First-principles data

C12H16Cl2CuN4O2 in P-1, #2; DFT-HSE06; sizes of the largest moments within atomic spheres (Cu): 0.68 μB
BaMnH2Cl8 in C2/m; r²SCAN+U+rVV10; electrons per atom (filled shells, Cl 3p): 5.4; band centre from the valence band top (filled shells, Cl 3p): -2.03 eV